reaction Mo((CH3)3CN)2(N(CH3)2)2* + H* → Mo((CH3)3CN)2(N(CH3)2)* + HN(CH3)2* on Si-terminated Mo3Si(110) | optB88-vdW//rev-vdW-DF2 (remark: this method puts whole depositions too far uphill) | surface reaction energy ΔE, each adsorbate in its own cell -0.86 eV
the reaction Ru(cyclo[CCHCHCHCHCH])* → Ru* + cyclo[CCHCHCHCHCH]* on Al/Ru-terminated RuAl(110) | r2SCAN+rVV10//rev-vdW-DF2 (remark: this method puts whole depositions too far uphill; an adsorbate's ring lies on the surface, and has nearly left its metal; the slab's lower magnetic state isn't used) | surface reaction energy ΔE, each adsorbate in its own cell 1.04 eV
reaction Pt(MeCp)(CH3)3* → Pt(MeCp)(CH3)2* + CH3* on Pt(111) | optB88-vdW//rev-vdW-DF2 (remark: this method puts whole depositions too far uphill; an adsorbate's ring lies on the surface, and has nearly left its metal) | surface reaction energy ΔE, each adsorbate in its own cell -2.04 eV
H-terminated Ge(100)-(2×1) (one H per dimer atom), etch step (*Ge)2(*GeH)Ge• + F2(g) → (*Ge)2(*GeH)GeF + F(g) (the dangling bond taking F from F2), in-plane cell area of 1.28 nm² | RPBE//r2SCAN+rVV10 (remark: not checked against measurements; other bonds change too) | ΔE_rxn with reactants and products at infinite separation -2.72 eV | reaction energy from separated reactants to adsorbed products -5.78 eV | energy required to desorb the volatile reaction product 3.06 eV
reaction Al(CH3)3* → Al(CH3)2* + CH3* on Al-terminated γ-TiAl(110) precovered with 17.5 Al per nm², A = 1.37 nm² | r2SCAN+rVV10//rev-vdW-DF2 (remark: this method puts whole depositions too far uphill; an adsorbed state may be short-lived; the slab's lower magnetic state isn't used) | surface reaction energy ΔE, each adsorbate in its own cell 0.03 eV
vitreous Y2O3, reaction Y-O + HCl → Y-Cl + H-O of one molecule with one Y-O bond, for a single typical 2.23 Å bond, target Y 6-fold coordinated by O, leaving O 4-fold by Y at 104°, 110° and 115° to the bond | PBE0-D3(BJ) on r2SCAN+rVV10 geometries (remark: the same calculation in r2SCAN+rVV10 missed its lab check on reaction energies; a learned potential made the glass; other bonds change too; the search is unsure in glasses with a metal; the molecule falls apart with no barrier; the attacked bond doesn't fully break; counted from a lower form of the glass) | Δ_rE relative to the infinitely separated molecule and glass, negative if exoergic -0.79 eV
vitreous InGaZnO4, reaction Zn-O + HCl → Zn-Cl + H-O of one molecule with one Zn-O bond, at one 2.05 Å bond chosen for a low-lying TS, where the attacked Zn has 4 O neighbors and the leaving O has 2 Ga and 2 Zn, at 99°, 113° and 126° to the bond | r2SCAN+rVV10 (remark: this method missed its lab check on reaction energies; a learned potential made the glass; other bonds change too; the search is unsure in glasses with a metal; the molecule falls apart with no barrier) | Δ_rE relative to the infinitely separated molecule and glass, negative if exoergic -0.41 eV
a-Si3N4 surface model with 4.3 NH2 sites and 4.3 NH sites per nm², etch step (*N)SiF3 + HF(g) → *NH + SiF4(g) (HF breaking the last Si-N back bond; once the site has reacted with 2 HF), Si site with initial Si-F bond lengths of 1.57, 1.58 and 1.59 Å and Si-N of 1.68 Å, cleavage of the 1.68 Å bond, 1.16 nm² surface cell | r2SCAN+rVV10 (remark: not checked against measurements; its edge-sharing tetrahedra may be unusually reactive; one patch of a glass that a learned potential made; one site of one small amorphous model; the reference surface relaxed to a lower form; the surface is metastable, as it has a lower form) | ΔE_rxn with reactants and products at infinite separation -0.77 eV | reaction energy from separated reactants to adsorbed products -1.18 eV | energy required to desorb the volatile reaction product 0.41 eV
surface dissociation step CH2CHNCCH2* + * → CH2CNCCH2* + H* on Co/Si-terminated CoSi2(110) | rev-vdW-DF2 (remark: not checked against measurements; the surface itself rearranges) | surface reaction energy ΔE, each adsorbate in its own cell 0.15 eV
diamond(111) with a full monolayer of H on the top C atoms, one each, etch step (*C)3CH + Cl(g) → (*C)3C• + HCl(g) (Cl• taking H), cell area 0.88 nm² | HSE06-D3(BJ)//r2SCAN+rVV10 with a ωB97M-V cluster correction (remark: not checked against measurements; without the halogen atom's spin-orbit coupling) | ΔE (separated reactants → separated products) 0.01 eV
H-transfer step from adsorbed HCOOH to the Rh(100) surface, HCOOH* → COOH* + H* | RPBE//rev-vdW-DF2 (remark: not checked against measurements) | surface reaction energy ΔE, each adsorbate in its own cell -0.40 eV
elementary step Si3H8* → SiH3SiH2SiH2* + H* on RuSi(110) (CsCl structure, Ru/Si termination) precovered with 7.2 Cl nm⁻², A = 0.97 nm² | RPBE//rev-vdW-DF2 (remark: not checked against measurements; the surface itself rearranges; the layer rearranges into a higher form than its reference, and a lower one may exist; it may split as it lands) | surface reaction energy ΔE, each adsorbate in its own cell 1.34 eV
Si(111), with one H on each top Si atom, etch step (*Si)2SiBr2 → the surface without it + SiBr2(g) (SiBr2 leaving; once the site has reacted with 1 HBr), 1.15 nm² cell | HSE06-D3(BJ)//r2SCAN+rVV10 (remark: r2SCAN+rVV10 missed its lab check on desorption) | net energy change of the reaction ending in isolated products 3.39 eV | energy required to desorb the volatile reaction product 0.80 eV
SiF2CH3(ads) → CH3(ads) + SiF2(ads) on NiSi(010) (Ni–Si termination, axis order b < a < c) | rev-vdW-DF2 (remark: not checked against measurements) | surface reaction energy ΔE, each adsorbate in its own cell -0.37 eV
ε-TaN(10-11) surface reaction Ta(CH3O)4N(ad) + H(ad) → Ta(CH3O)3N(ad) + CH3OH(ad) (N termination) | rev-vdW-DF2 (remark: this method puts whole depositions too far uphill) | surface reaction energy ΔE, each adsorbate in its own cell 0.62 eV
five-coordinate site of α-AlF3(01-12), ligand transfer F* + HBr → Br* + HF, which hands Br to a top Al atom (originally bonded to 5 F), cell area 1.92 nm² | ωB97M-V//r2SCAN+rVV10 (remark: not checked against measurements; the ligand ends on another atom) | E(separated products) − E(most strongly bound state found) 1.51 eV
formation of B* and Me-amd* from BN(C(CH3)(NCH3))(CH3)* on the (0001) facet of Co, Me-amd: N,N'-dimethylacetamidinate | r2SCAN+rVV10//rev-vdW-DF2 (remark: not checked against measurements) | surface reaction energy ΔE, each adsorbate in its own cell 1.34 eV
decomposition of CH3CH2OH* to CH3CHOH* + H* over Mo(110) in the presence of coadsorbed cyclopentadienyl (Cp) at 2.3 nm⁻², A = 1.75 nm² | RPBE//rev-vdW-DF2 (remark: not checked against measurements) | surface reaction energy ΔE, each adsorbate in its own cell -0.14 eV
H2O* → OH* + H* on Ir(111) precovered with 7.8 CO/nm², A = 1.03 nm² | r2SCAN+rVV10//rev-vdW-DF2 (remark: not checked against measurements) | surface reaction energy ΔE, each adsorbate in its own cell 0.36 eV
reaction SiCl4* → SiCl3* + Cl* on Si-terminated ZrSi2(021) (axes c < a < b) | r2SCAN+rVV10//rev-vdW-DF2 (remark: not checked against measurements) | surface reaction energy ΔE, each adsorbate in its own cell -1.77 eV
bare monoclinic ZrO2(001), etch step HCl(g) → Cl (on 2 Zr) + H (on 1 O), with the surface's O-Zr formed (HCl splitting its H-Cl bond, starting over Zr and O), 1.07 nm² cell | rev-vdW-DF2//r2SCAN+rVV10 (remark: not checked against measurements; the surface is metastable, as it has a lower form) | energy of the product state with respect to the non-interacting reactants -1.44 eV
surface step TaF_ads → Ta_ads + F_ads on Al3Ta(110) (Al-terminated) with 9.3 C per nm² preadsorbed, A = 1.4 nm² | r2SCAN+rVV10//rev-vdW-DF2 (remark: this method puts whole depositions too far uphill; the surface itself rearranges; the layer rearranges into a lower form than its reference; an adsorbed state may be short-lived; the layer has a lower arrangement that the search missed; the search may have missed a lower arrangement of the layer; may include a further rebuilding of the surface) | surface reaction energy ΔE, each adsorbate in its own cell -1.08 eV
reaction Me-amd* → CH3NC(CH3)NCH2* + H* on Ru(10-15) precovered with 23.6 B per nm², 1.35 nm² cell, Me-amd: N,N'-dimethylacetamidinate | r2SCAN+rVV10//rev-vdW-DF2 (remark: not checked against measurements; the surface itself rearranges; the layer rearranges into a higher form than its reference, and a lower one may exist; the search may have missed a lower arrangement of the layer) | surface reaction energy ΔE, each adsorbate in its own cell -0.80 eV
elementary step *SiBr3I → *SiBr3 + *I on the Si/Ti-terminated (131) facet of TiSi2 (C54 structure, a < b < c) | r2SCAN+rVV10//rev-vdW-DF2 (remark: not checked against measurements; an adsorbate has partly split) | surface reaction energy ΔE, each adsorbate in its own cell -1.46 eV
(101) face of α-cristobalite (SiO2) bearing 4.9 single silanols (≡Si–OH) per square nanometre, reaction O-H* + O-SiH3* → (O)2SiH2* + H2 (later ligand exchange; following O-H* + SiH3(NiPr2) → O-SiH3* + HNiPr2; the grafted Si is bonded to one O of the surface), simulation cell of area 1.63 nm² | HSE06-D3(BJ)//r2SCAN+rVV10 with a ωB97M-V cluster correction (remark: not checked against measurements) | E(separated products) − E(initial state) -0.61 eV | ΔE to the adsorbed products (before desorption) -0.67 eV | energy change on desorption of the product molecule (adsorbed → gas) 0.06 eV
vitreous MgSiO3, reaction Mg-O + HCl → Mg-Cl + H-O of one molecule with one Mg-O bond, lowest-lying among such bonds considered | rev-vdW-DF2 on r2SCAN+rVV10 geometries (remark: the same calculation in r2SCAN+rVV10 missed its lab check on reaction energies; a learned potential made the glass; the search is unsure in glasses with a metal; the attacked bond doesn't fully break) | Δ_rE relative to the infinitely separated molecule and glass, negative if exoergic -1.65 eV
vitreous Si2N2O, reaction Si-O + CH3OH → Si-OCH3 + H-O of one molecule with one Si-O bond, attack at the Si of one SiO1N3 unit, 1.64 Å bond taken as typical, leaving O shared by 2 Si with a bridging angle of 128° | r2SCAN+rVV10 (remark: this method missed its lab check on reaction energies; a learned potential made the glass; other bonds change too; the attacked bond doesn't fully break) | Δ_rE relative to the infinitely separated molecule and glass, negative if exoergic 1.98 eV
reaction Al(C2H5)3* + CuI* → Al(C2H5)3I* + Cu* on Al/Cu-terminated η2-CuAl(001) (axes b < c < a) | r2SCAN+rVV10//rev-vdW-DF2 (remark: this method puts whole depositions too far uphill) | surface reaction energy ΔE, each adsorbate in its own cell 0.90 eV
H-terminated Si(111) except at the reaction site, reaction F* + H* → HF(g) (recombinative desorption) at two neighbouring top atoms (Si-F and Ge-H), surface supercell of 1.15 nm² | rev-vdW-DF2//r2SCAN+rVV10 (remark: not checked against measurements; a state with two lone dangling bonds may have a lower, spin-polarized form) | ΔE to the non-interacting products (reaction energy) 2.96 eV
reaction TiCp2* + H* → Ti(Cp)* + CpH* on Si/Ti-terminated Ti5Si3(0001) | r2SCAN+rVV10//rev-vdW-DF2 (remark: this method puts whole depositions too far uphill; run without spin, with rev-vdW-DF2's change with spin added; the program warned about an electronic state) | surface reaction energy ΔE, each adsorbate in its own cell 1.25 eV
reaction Cu(P(CH3)3)(Cp)* → Cu(cyclo[CCHCHCHCH])(P(CH3)3)* + H* on Al/Cu-terminated θ-CuAl2(101) | rev-vdW-DF2 (remark: this method puts whole depositions too far uphill; a bond is so stretched that an adsorbate may be little more than its pieces) | surface reaction energy ΔE, each adsorbate in its own cell -0.12 eV
reaction Ir(CH2CHCH2)(CH2CCH2)* → Ir(CH2CHCH2)* + CH2CCH2* on Si-terminated IrSi(011) (axes b < a < c) precovered with 15.3 Si per nm², A = 1.57 nm² | RPBE//rev-vdW-DF2 (remark: this method puts whole depositions too far uphill; the surface itself rearranges; an adsorbed state may be short-lived; the layer is metastable) | surface reaction energy ΔE, each adsorbate in its own cell -1.41 eV